Simulation summary

With LDA, we obtain for MgGa2SnN4 in Pmm2 (-1.2% uniaxial strain along [010]) a theoretical bandgap energy of 0.57 eV.
Calculations on V2WFe2 in R-3m with PBEsol yield a volume per atom of 12.4 A^3/atom.
With PET-OMat-S (machine-learned potential), we obtain for Ti4CoAl3 in Cm (-1% biaxial strain in the (001) plane) a volume per atom of 15.4 A^3/atom.
Calculations on Mn2Rh3Sb in #164 with PET-OMat-S (machine-learned potential) yield a lowest zone-centre optic mode frequency (negative when imaginary) of 117.4 cm-1.
Calculations on BaCaCdP2 in #36 with AM05 yield a theoretical bandgap energy of 0.86 eV.
Calculations on Mg3TiRh4 in #123 (+1.2% [001] uniaxial strain) with r2SCAN yield a volume per atom of 14.7 A^3/atom.
Calculations on YCu2Ni2In in #115 with PBEsol yield a density of states N(E) averaged over approximately E_F ± 0.4 eV of 0.642 states/eV per atom.
With rVV10, we obtain for Fe2Ni9Sn in #123 an E_form of -0.08 eV per atom.
With SevenNet-l3i5 (machine-learned potential), we obtain for C3Si in Pmma (+1.5% biaxial strain in the (001) plane) (remark: doubtful: it relaxed to a cell whose proportions differ from the given one's by over 8%) a volume per atom of 8.1 A^3/atom.
Calculations on Co2Ni9As in P4/mmm with PET-OMat-S (machine-learned potential) yield an E_form of -0.03 eV per atom.
Calculations on NiAg2Mn2O6 in #146 (under 6 GPa pressure) with r2SCAN+rVV10 yield a total magnetic moment per atom of 0.18 μB per atom.
Calculations on Fe2CoNi in P4/mmm with PBEsol yield a total magnetic moment per atom of 1.78 μB per atom.
With r2SCAN, we obtain for BaAs3 in P21/c a photon energy at which the absorption coefficient reaches 10 μm⁻¹ of 1.691 eV, a reflectivity at 589 nm of 40.81 %, a real refractive index (589 nm) of 4.172, an optical extinction coefficient at a wavelength of 589 nm of 1.203, a real refractive index (193 nm) of 1.459 and an optical extinction coefficient at a wavelength of 193 nm of 2.326.
Calculations on ordered Mg0.4Cd0.6S0.6Se0.4 in #160 with r2SCAN yield a hole effective mass (harmonic mean over directions) of 0.437 m₀.
Calculations on Ba2SrCl6 in P-62m with vdW-DF3-opt2 yield an elastic tensor component C13 of 27.92 GPa, an elastic tensor component C33 of 58.29 GPa, an elastic tensor component C44 of 21.94 GPa, a Poisson's ratio ν_H in the Hill approximation of 0.298, a longitudinal sound velocity v_l (polycrystalline) of 4.112 km s⁻¹ and a transverse sound velocity v_t of the polycrystalline aggregate of 2.205 km s⁻¹.
Calculations on InAlO3 in #161 with PBEsol yield an electron band mass of 0.28 m₀.
Calculations on SiTe2 in #205 with r2SCAN yield a density of states N(E) averaged over approximately E_F ± 0.4 eV of 0.553 states/eV per atom.
With vdW-DF, we obtain for ordered Hf0.25Zr0.75Sb0.5P0.5 in #156 ((10-10) biaxial strain, ε = -1.5%) a density of states N(E) averaged over approximately E_F ± 0.2 eV of 0.254 states/eV per atom.
Calculations on C10H18Br2N4S2Sn in P-1 (-2.4% uniaxial strain along [010]) with HISS (remark: doubtful: the cells may differ in a second way, such as a distortion that only some of them made, so their differences needn't come from the stated change) yield a theoretical bandgap energy of 4.92 eV.
With PBEsol, we obtain for In4BiTe3 in #139 a volume per atom of 29.3 A^3/atom.
Calculations on In5AlP5Sb in #25 with MACE-MPA-0 (machine-learned potential) yield an E_form of -0.25 eV per atom.
Calculations on Cd2TaN3 in #12 (+1.6% [100] uniaxial strain) with HSE06 yield a theoretical bandgap energy of 2.19 eV.
With PBEsol, we obtain for ZnSnAsP in #24 (+1.2% [100] uniaxial strain) an energy difference ΔE with respect to the unstrained lattice of 0.635 meV atom⁻¹ and a uniaxial stress (+ tensile, − compressive) of 0.776 GPa.
Calculations on Ti3Ta3Si4 in Amm2 with optB88-vdW (remark: doubtful: it includes the strain energy of another functional's geometry) yield an E_form of -0.65 eV per atom.
Calculations on ordered Mg0.5Zn0.5GaAlO4 in #44 ((001) biaxial strain, ε = -0.5%) with G0W0+BSE yield a reflectivity at 589 nm of 9.030 % and a real refractive index (589 nm) of 1.859.
Calculations on Cd4AtI7 in #8 with SCAN+rVV10 (remark: doubtful: it includes the strain energy of another functional's geometry) yield an E_form of -0.87 eV per atom.
With r2SCAN, we obtain for Ba2UCuS6 in #225 a density of states N(E) averaged over approximately E_F ± 0.2 eV of 0.808 states/eV per atom.
With MACE-MPA-0 (machine-learned potential), we obtain for Ti2CrZn in P4/mmm a lowest zone-centre optic mode frequency (negative when imaginary) of 115.4 cm-1.
Calculations on AgZn5 in #123 with HSE06 yield a lowest zone-centre optic mode frequency (negative when imaginary) of 55.59 cm-1.
With HSE06, we obtain for B1 YN (+2% [001] uniaxial strain) a mass per unit volume of 5.808 g/cc, an average distance from each atom to its closest neighbor of 2.431 Å, a minimum first-shell distance around Y of 2.431 Å, a d_max from Y to its first coordination shell of 2.490 Å and a ⟨ε_⊥⟩ of -0.406 %. As measured, unstrained YN (Fm-3m) has a density of 5.89 g/cm³ (X-ray density).
With WC, we obtain for MgSnH6 in #149 a theoretical bandgap energy of 0.62 eV.
With LDA, we obtain for In3Au2Co2Sb3 in #156 a density of states N(E) averaged over approximately E_F ± 0.2 eV of 0.591 states/eV per atom.